Simulation summary

## inverse spinel Zn2SnO4 (space group Imma)
r2SCAN+rVV10, averaged at 300 K results
mean hole effective mass mh*: 2.22 mₑ

## thallium silver telluride (Tl3AgTe2) (space group P21/c), V_{Tl}^0
r2SCAN+rVV10 results
change in net spin moment caused by a single vacancy: 0.00 Bohr magnetons

## K3U4O12 (space group Im-3m)
r2SCAN meta-GGA results
remark: the magnetic order is undecided
largest atom-resolved magnetic moment: 0.71 Bohr magnetons
spontaneous magnetization: 0.00 T
magnitude of the spin polarization at the Fermi level: 0.00 %
energy change from FM to the most stable non-FM ordering: -8 meV per magnetic atom

## Fe2IrGa intermetallic (space group F-43m)
r2SCAN+rVV10 results
largest atom-resolved magnetic moment: 2.97 Bohr magnetons
spontaneous magnetization: 1.30 T
magnitude of the spin polarization at the Fermi level: 45 %
energy change from FM to the most stable non-FM ordering: 128 meV per magnetic atom

## platinum nickel germanide (Pt2NiGe) (space group Fmmm), H_{i}
r2SCAN meta-GGA results
binding energy of an extra hydrogen atom to the host lattice: -0.49 eV
relaxation volume Ω_rel of an interstitial hydrogen atom: 3.1 Å^3
net cell magnetic moment change ΔM for one added H atom: 0.00 Bohr magnetons

## erbium silver arsenide (ErAgAs2) (space group P4/nmm)
r2SCAN+rVV10 results
average volume per atom: 20 Å^3/atom

## Y5UN6 (space group C2/m)
r2SCAN meta-GGA results
surface energy γ of the lowest-energy face in its most stable termination: 1.17 J/m2
work function of the most stable termination of the lowest-energy surface: 2.10 eV

## CdS2O6F2 (space group P-3), Ga_{Cd}
the study of a defect in HSE06 (with r2SCAN+rVV10's lattice and size correction) results
HSE06 donor ionization energy: 2.01 eV
EA − E_VBM of the defect (HSE06): 4.68 eV
depth of the deepest CTL from the closest band edge (HSE06 hybrid functional): 2.01 eV